Computed values

At the r²SCAN+rVV10 level, a Si atom (in C5H16NSi, which has no bond to the surface; bonded to 3 C and N) of reacted SiMe3(NMe2) (turned into C5H16NSi (with H from the slab, with no bond to the surface)) on GaN(0001) with OH (θ = 3/4) and H$_{2}$O (θ = 1/4) coadsorbed on separate top-layer Ga atoms (surface coverage 0.95 nm⁻²) (remark: the slab has an unscreened polarization field; the surface is metastable, as it has a lower form; other products may be lower) shows a shortest Si–C bond length of 1.85 angstrom, a Si-C bond length (max) of 1.87 angstrom, a silicon–nitrogen bond length of 1.85 angstrom and a height above the topmost non-hydrogen atom of the adsorbate-free surface of 3.4 angstrom.